DFT results

transition-state theory on optB88-vdW//r²SCAN+rVV10 run on OH-terminated amorphous Ta₂O₅ (4.7 OH nm⁻²), reaction O-H* + HfCl4 → O-HfCl3* + HCl at a full inhibitor layer of acetic acid (bound by AcOH + OH* → C2H3O2* + H2O; 3.9 per nm²), less one molecule per cell,, 1.27 nm² surface unit cell, gas-phase pressure of 10 Pa (remark: not checked against measurements; one patch of a glass that a learned potential made; other bonds change too; the slab has a lower form; with estimated vibrations) finished: decadic logarithm of the reverse reaction rate constant, k in s⁻¹, at 250 °C = 9.8, E_a for desorption of the gaseous product (Arrhenius, 250 °C) = 0.44 eV, lg(k_des/s⁻¹) for gaseous product desorption, T = 250 °C = 11.2
r²SCAN with semicore states run on a-InGaZnO (In:Ga:Zn = 3:1:1), In atom (bonded to 5 O at 2.06 to 2.24 Å), quenched structure 1, no defects (remark: such values missed their lab check, which had only other elements; a learned potential made the glass) finished: C_Q(¹¹⁵In) = 118 MHz
r2SCAN run on fluorine-on-oxygen substitutional defect in Ga₂O₃ (amorphous), on a threefold O site with Ga neighbors at 1.90, 1.90 and 1.98 Å in the pristine host, Fermi energy at the conduction band edge, with respect to ½F₂ and ½O₂ (remark: a learned potential made the glass; not checked against measurements; one site in one model) finished: energy of formation for charge state +1 = 0.00 eV, energy of formation for charge state -1 = 0.34 eV
r²SCAN+rVV10 run on amorphous InGaZnO₄ with a surface OH concentration of 6.9 per nm², reaction O-H* + O-Ta(NMe2)4* → (O)2Ta(NMe2)3* + HNMe2 (later ligand exchange; following O-H* + Ta(NMe2)5 → O-Ta(NMe2)4* + HNMe2; the grafted Ta is bonded to two O of the surface), in-plane supercell area 1.16 nm² (remark: one patch of a glass that a learned potential made) finished: R(H-N) in the transition-state geometry, new bond = 1.50 Å, d(O–H) at the TS (bond cleaved) = 1.09 Å, d(Ga–N) at the TS (bond cleaved) = 3.51 Å, d(Ta–N) at the TS (bond cleaved) = 2.24 Å, lower bound on the size of the imaginary frequency along the reaction coordinate at the TS = 102 cm⁻¹